* monoclinic CdBiSe₂I (C2/m), holes: HSE06+SOC (S²σ/τ)_max at T = 300 K 20 ×10¹⁰ W/(m K² s), (S²σ/τ)_max at T = 600 K 44 ×10¹⁰ W/(m K² s), (S²σ/τ)_max at T = 900 K 59 ×10¹⁰ W/(m K² s)
* rhombohedral ScAgSeS (R3m), holes: HSE06+SOC maximum power factor divided by relaxation time at 300 K with a Seebeck coefficient magnitude of at least 100 μV/K 2.7 ×10¹⁰ W/(m K² s), maximum power factor divided by relaxation time at 600 K with a Seebeck coefficient magnitude of at least 100 μV/K 14 ×10¹⁰ W/(m K² s)
* ferruccite (NaBF₄), holes: HSE06+SOC (remark: The holes are so heavy that they may hop rather than move in bands, which the calculation assumes) (S²σ/τ)_max at T = 300 K 20 ×10¹⁰ W/(m K² s), (S²σ/τ)_max at T = 600 K 25 ×10¹⁰ W/(m K² s), (S²σ/τ)_max at T = 900 K 24 ×10¹⁰ W/(m K² s)
* trigonal AlCaSiH (P3m1), holes: r2SCAN+SOC (remark: The undoped crystal's own electrons and holes change the coefficient by 10 μV/K or more up to 10¹⁸ per cm³ at 600 K and up to 10¹⁹ at 900 K, and the second set's often at heavier doping and lower temperature too. Those values, of which some even have their sign reversed, hang on the gap, and on giving electrons and holes the same relaxation time. r2SCAN usually makes a gap too narrow. HSE06 gives these bands a gap of 0.89 eV) maximum power factor divided by relaxation time at 300 K with a Seebeck coefficient magnitude of at least 100 μV/K 2.7 ×10¹⁰ W/(m K² s), maximum power factor divided by relaxation time at 600 K with a Seebeck coefficient magnitude of at least 100 μV/K 11 ×10¹⁰ W/(m K² s)